Calculations on SrHfBi4Sb2 in P-4m2 with DFT (PBEsol) (remark: doubtful: the cell and its end members may not have kept one structure) yield an excess enthalpy over a mechanical mixture of P4/mmm SrHfBi6 and P4/mmm SrHfSb6 of -5.506 meV atom⁻¹.